Calculated properties

When a C atom (in C5H5Co; bonded to H, 2 C and Co; one of 5 alike) of the adsorbed product of the step Co(C5H5)(CO)* → Co(C5H5)* + CO* (earlier: CoCp(CO)2 dissociates at its bond to CO) on adsorbate-free Rh (111) facet (coverage 1.01 per nm²) is calculated with r²SCAN on r²SCAN+rVV10 geometries (remark: may be in another magnetic state; the product may have lower forms), the ground-state Bader charge of C is -0.10 e, the C Bader charge (core-hole state, incl. hole charge) is -1.24 e, the core-hole-induced increase in the adsorbate's Bader electron count (overestimates CT) is 0.82 and the range (max − min) of C 1s shifts over like atoms in the initial-state approximation is 0.09 eV.